Formula, System, Theory, Remark, Work function φ [eV]
GeSc2Te4, 2D slab, PBE, doubtful, 4.83
InSbTe3, 2D slab, rev-vdW-DF2, -, 5.13
Ge (germanium), 2D slab, RPBE, doubtful, 4.57
ZrTe2 (zirconium(IV) telluride), "2D slab, strained +3% along both in-plane axes", PBEsol, -, 4.98
ReMoSe4, 2D slab, PBE, -, 4.33
Ga2SeTe2, 2D slab, r2SCAN, -, 5.30
CrTe2 (chromium ditelluride), "2D slab, uniaxial ε = +1.6% along the shortest lattice translation", LDA, -, 5.34
TiSnSe4, 2D slab, PBEsol, -, 5.76
SnHfS2Se2, "2D slab, +2% in-plane uniaxial strain perpendicular to the shortest lattice vector, other dimensions fixed", PBEsol, doubtful, 5.94
Pt2STe, 2D slab, r2SCAN, doubtful, 4.69
Ta2CS2 (tantalum carbosulfide), 2D slab, r2SCAN, -, 5.53
MoReO6, 2D slab, PBEsol, doubtful, 5.99
NbHfSe4, 2D slab, PBEsol+SOC, -, 5.03
TiSSe, "2D slab, uniaxially strained in-plane by -1.5%, normal to a shortest lattice vector", RPBE, -, 5.30
PdNb2S6, "sheet, -1% biaxial strain in its plane", PBEsol, -, 5.69
VO2, "sheet, on the lattice of NbO2", PBEsol, -, 7.60